First-principles data

| Compound | Space group | Functional | Result |
|---|---|---|---|
| Na₂LaTcN₄ | Pmn2₁ | r2SCAN meta-GGA | first-neighbor distance r(Tc–N) 1.78 Å; first-neighbor distance r(La–N) 2.30 Å; first-neighbor distance r(Na–N) 2.30 Å |
| Ca₂Zn₆Si₃ | P-62m | r2SCAN meta-GGA | first-neighbor distance r(Zn–Si) 2.42 Å; first-neighbor distance r(Ca–Si) 3.14 Å |
| Ca3Pt4As4 | Pmmm | r2SCAN meta-GGA | first-neighbor distance r(Pt–As) 2.40 Å; first-neighbor distance r(Ca–As) 3.13 Å; first-neighbor distance r(Ca–Pt) 3.13 Å |
| ordered HfVGe₀.₅Si₀.₅ | P4mm | r2SCAN meta-GGA | first-neighbor distance r(V–Si) 2.53 Å; first-neighbor distance r(V–Ge) 2.58 Å; first-neighbor distance r(Hf–Si) 2.71 Å; first-neighbor distance r(Hf–Ge) 2.72 Å |
| YIn5I8 | C2 | r2SCAN+rVV10 | first-neighbor distance r(Y–I) 3.04 Å; first-neighbor distance r(In–I) 3.19 Å |
| CsCrH3 | P63/mmc | r2SCAN meta-GGA | first-neighbor distance r(Cr–H) 1.88 Å; first-neighbor distance r(Cs–H) 3.20 Å |
| Fe₂Ni₇Zn₂ | P-1 | r2SCAN meta-GGA | shortest Fe–Fe distance 2.38 Å; first-neighbor distance r(Fe–Ni) 2.44 Å; shortest Ni–Ni distance 2.44 Å; first-neighbor distance r(Ni–Zn) 2.47 Å |
| LiScPdSn | F-43m | r2SCAN meta-GGA | first-neighbor distance r(Li–Sc) 2.81 Å; first-neighbor distance r(Li–Sn) 2.81 Å; first-neighbor distance r(Sc–Pd) 2.81 Å |
| PdCu₅Al₂ | Pbam | r2SCAN meta-GGA | shortest Cu–Cu distance 2.53 Å; first-neighbor distance r(Cu–Al) 2.56 Å; first-neighbor distance r(Pd–Al) 2.57 Å |
| SnN2I2 | C2/m | r2SCAN+rVV10 | shortest N–N distance 1.09 Å; first-neighbor distance r(Sn–I) 3.18 Å |
| HfTa₂Fe₃ | P4/mmm | r2SCAN meta-GGA | first-neighbor distance r(Ta–Fe) 2.60 Å; first-neighbor distance r(Hf–Fe) 2.78 Å |
| PbLa₂Br₈ | C2/m | r2SCAN+rVV10 | first-neighbor distance r(La–Br) 2.95 Å; first-neighbor distance r(Pb–Br) 2.99 Å |
| SrCrN2 | P21/c | r2SCAN meta-GGA | first-neighbor distance r(Cr–N) 1.79 Å; first-neighbor distance r(Sr–N) 2.58 Å |
| Rb₃NdTb₂S₆ | C2/m | r2SCAN+rVV10 | first-neighbor distance r(Tb–S) 2.78 Å; first-neighbor distance r(Nd–S) 2.85 Å; first-neighbor distance r(Rb–S) 3.27 Å |
| Au₂GaSn₈ | C2/m | r2SCAN meta-GGA | first-neighbor distance r(Au–Sn) 2.79 Å; first-neighbor distance r(Ga–Sn) 2.83 Å; shortest Sn–Sn distance 3.07 Å |
| La₃Au₄Ge₄ | Immm | r2SCAN meta-GGA | shortest Ge–Ge distance 2.50 Å; first-neighbor distance r(Au–Ge) 2.52 Å; first-neighbor distance r(La–Au) 3.28 Å; first-neighbor distance r(La–Ge) 3.30 Å |
| Sr₃LaRh₈ | R3m | r2SCAN meta-GGA | shortest Rh–Rh distance 2.70 Å; first-neighbor distance r(Sr–Rh) 3.15 Å; first-neighbor distance r(La–Rh) 3.16 Å |
| Mg3Pd4Bi | R-3m | r2SCAN meta-GGA | first-neighbor distance r(Mg–Pd) 2.69 Å; first-neighbor distance r(Pd–Bi) 2.85 Å |
| PdTeIBr | P-1 | r2SCAN+rVV10 | first-neighbor distance r(Pd–Te) 2.60 Å; first-neighbor distance r(Te–Br) 2.66 Å; first-neighbor distance r(Pd–I) 2.73 Å |
| Ti₅Sn₂N₃ | R-3m | r2SCAN meta-GGA | first-neighbor distance r(Ti–N) 2.09 Å; first-neighbor distance r(Ti–Sn) 2.92 Å |
| RbIn₃Br₄ | Cmmm | r2SCAN+rVV10 | first-neighbor distance r(In–Br) 3.28 Å; first-neighbor distance r(Rb–Br) 3.34 Å |
| TlTmIn₂Cl₆ | R-3 | r2SCAN+rVV10 | first-neighbor distance r(Tm–Cl) 2.58 Å; first-neighbor distance r(In–Cl) 3.11 Å; first-neighbor distance r(Tl–Cl) 3.15 Å |
| Mn5SiB2 | I4/mcm | r2SCAN meta-GGA | shortest B–B distance 1.87 Å; first-neighbor distance r(Mn–B) 2.16 Å; first-neighbor distance r(Mn–Si) 2.39 Å |
| LiGeSbF₆ | P3 | r2SCAN+rVV10 | first-neighbor distance r(Ge–F) 1.90 Å; first-neighbor distance r(Sb–F) 1.96 Å; first-neighbor distance r(Li–F) 1.99 Å |
| ZrCu₂Ga₃ | Cmmm | r2SCAN meta-GGA | shortest Cu–Cu distance 2.48 Å; first-neighbor distance r(Cu–Ga) 2.59 Å; first-neighbor distance r(Zr–Ga) 2.77 Å |
| NbW2Mo | Immm | r2SCAN meta-GGA | first-neighbor distance r(W–Mo) 2.75 Å; first-neighbor distance r(Nb–Mo) 2.76 Å |
| ordered Ba₀.₅Sr₀.₅RhIn₂ | Amm2 | r2SCAN meta-GGA | first-neighbor distance r(Rh–In) 2.77 Å; first-neighbor distance r(Ba–Rh) 3.00 Å; first-neighbor distance r(Sr–Rh) 3.04 Å |
| V2WGe6 | C222 | r2SCAN meta-GGA | shortest Ge–Ge distance 2.57 Å; first-neighbor distance r(V–Ge) 2.60 Å; first-neighbor distance r(W–Ge) 2.64 Å |
| Y2Ir3AuGe4 | P-4m2 | r2SCAN meta-GGA | first-neighbor distance r(Ir–Ge) 2.38 Å; first-neighbor distance r(Au–Ge) 2.56 Å; first-neighbor distance r(Y–Ir) 3.21 Å |
| Ba2CaPbSe4 | P2/m | r2SCAN+rVV10 | first-neighbor distance r(Ca–Se) 3.04 Å; first-neighbor distance r(Pb–Se) 3.11 Å; first-neighbor distance r(Ba–Se) 3.22 Å |
| Au₂Ge | C2/m | r2SCAN meta-GGA | first-neighbor distance r(Au–Ge) 2.63 Å |
| Cr(NH₃)₄(OH)Cl₂·2H₂O | P-1 | r2SCAN+U+rVV10 | first-neighbor distance r(H–O) 0.97 Å; first-neighbor distance r(N–H) 1.02 Å; first-neighbor distance r(Cr–O) 1.98 Å; first-neighbor distance r(H–Cl) 2.19 Å |